{"formula": "solid Zr(C7H7)(C5H5) (C7H7 has SMILES C1=CC=C[CH-]C=C1)", "case": "molecular crystal, space group Pnma, 4 formula units per primitive cell", "xc": "rev-vdW-DF2", "average zirconium–carbon bond length [Å]": 2.413, "shortest intermolecular carbon–hydrogen contact distance [Å]": 2.59, "smallest intermolecular H–H separation [Å]": 2.33, "smallest intermolecular C–C separation [Å]": 3.60}